orthorhombic MgTi₂O₅(001) on rhombohedral LiCoO₂(0001) by r2SCAN+rVV10 with HSE06 band edges => Ev(film) - Ev(substrate) -1.47 eV, Ec(film) - Ec(substrate) -1.27 eV
monoclinic ZrSe₃(001) on tetragonal AlInP₂(001) [zincblende (100)] by r2SCAN+rVV10 with HSE06 band edges => Ev(film) - Ev(substrate) -0.22 eV, Ec(film) - Ec(substrate) -1.46 eV
monoclinic Ta₂O₅(100) on trigonal Se(101̄0) by r2SCAN+rVV10 with HSE06 band edges => Ev(film) - Ev(substrate) -2.53 eV, Ec(film) - Ec(substrate) 0.58 eV
tetragonal BaCu₂O₂(100) on hexagonal GaN(112̄0) by r2SCAN+rVV10 with HSE06 band edges => Ev(film) - Ev(substrate) -0.06 eV, Ec(film) - Ec(substrate) -0.67 eV
P63/mmc CaIn2P2(10-12) on Pnma MoO3(100) by r2SCAN+rVV10 with HSE06 band edges => Ev(film) - Ev(substrate) 3.34 eV, Ec(film) - Ec(substrate) 1.28 eV
P63/mmc InGaO3(11-20) on Fm-3m PbS(100) by r2SCAN+rVV10 with HSE06 band edges => Ev(film) - Ev(substrate) -2.43 eV
orthorhombic AlInN₂(100) [wurtzite (11-20)] on monoclinic As₂Te₃(001) by r2SCAN+rVV10 with HSE06 band edges => Ev(film) - Ev(substrate) -1.11 eV, Ec(film) - Ec(substrate) 0.74 eV
cubic AlAs(110) on tetragonal SrWO₄(001) by r2SCAN+rVV10 with HSE06 band edges => Ev(film) - Ev(substrate) 3.58 eV, Ec(film) - Ec(substrate) -0.39 eV
orthorhombic In₄Te₃(100) on tetragonal MgF₂(100) by r2SCAN+rVV10 with HSE06 band edges => Ev(film) - Ev(substrate) 6.32 eV, Ec(film) - Ec(substrate) -2.85 eV
Pnma TaVO5(010) on Fm-3m ThO2(111) by r2SCAN+rVV10 with HSE06 band edges => Ev(film) - Ev(substrate) -0.92 eV, Ec(film) - Ec(substrate) -3.45 eV
cubic Si(100) on trigonal La₂O₂Se(011̄1) by r2SCAN+rVV10 with HSE06 band edges => Ev(film) - Ev(substrate) 1.80 eV, Ec(film) - Ec(substrate) -0.35 eV
orthorhombic LaScO₃(100) on cubic Si(110) by r2SCAN+rVV10 with HSE06 band edges => Ev(film) - Ev(substrate) -3.38 eV, Ec(film) - Ec(substrate) 1.35 eV [experiment: the interface of Si with LaScO3: valence band offset = 2.5 eV (Si's edge is the higher, film, internal photoemission); the interface of Si with LaScO3 (amorphous): conduction band offset = 2 eV (LaScO3's edge is the higher, film, internal photoemission and photoconductivity)]
P-4m2 InGaAs2(112) [zincblende (110)] on I-42d CdSnAs2(110), fit 3 by r2SCAN+rVV10 (remark: not checked against measurements) => Ev(film) - Ev(substrate) 0.03 eV, Ec(film) - Ec(substrate) 0.26 eV
P63mc ZnO(10-10) on P63mc BeO(0001)A by r2SCAN+rVV10 with HSE06 band edges => Ev(film) - Ev(substrate) 0.93 eV, Ec(film) - Ec(substrate) -6.14 eV
F-43m InSb(100) on Pa-3 MgSe2(100) by r2SCAN+rVV10 with HSE06 band edges => Ev(film) - Ev(substrate) 1.28 eV, Ec(film) - Ec(substrate) -1.29 eV
tetragonal AlInAs₂(100) [zincblende (110)] on orthorhombic LiB₃O₅(100) by r2SCAN+rVV10 with HSE06 band edges => Ev(film) - Ev(substrate) 5.85 eV, Ec(film) - Ec(substrate) -1.17 eV